HISS gives a silicon dangling bond bonded to three N with Sb substituted for the silicon atom, near the interface of Si3N4 on the polar faces of GaN (interface 2 between GaN (N face, (000-1)) and amorphous Si3N4, 5.1 Å into the Si3N4) (remark: one site in one model; shallow levels aren't counted; the carrier is trapped on other atoms nearby) an equilibrium trap charge state with the Fermi level at Ev of GaN of 2 e and a stable defect charge state at EF = EC of GaN of -2 e. HISS predicts that a vacancy on the Ga site near the interface of SiO2 and GaN (1-100) (6.2 Å into the GaN from interface 2, site bonded to 4 N) (remark: one site in one model; shallow levels aren't counted; the defect moves or rebonds away from this site; a broken-symmetry spin state) has an equilibrium trap charge state with the Fermi level at Ev of GaN of 3 e and a stable defect charge state at EF = EC of GaN of -3 e.